Calculated properties

* rhombohedral Li8TiO6 (R-3): PET-OMAD-S (machine-learned potential) V/N 8.2 Å^3/atom
* orthorhombic TiTaSi2 (Immm), +1% biaxial strain in the (010) plane: MACE-MPA-0 (machine-learned potential) V/N 15.2 Å^3/atom
* orthorhombic TaNbO4 (Cmmm): GGA-PBEsol V/N 11.7 Å^3/atom
* hexagonal ScNbSe4 (P-6m2), +2.4% biaxial strain in the (0001) plane: PBE+D3(BJ) V/N 22.5 Å^3/atom